According to r2SCAN+rVV10, a surface Ir atom (bonded to 9 Ir, and to N of the adsorbate; 1.2 Å below the adsorbate-free surface's top heavy atom) beside intact adsorbed N2H4 on Ir(111), with a quarter layer of O in fcc hollows (2×2) (coverage 0.98 per nm²) has a length of the shortest iridium–iridium bond of 2.72 Å, a largest bond length d(Ir–Ir) of 2.75 Å and a surface–adsorbate Ir–N bond length of 2.13 Å.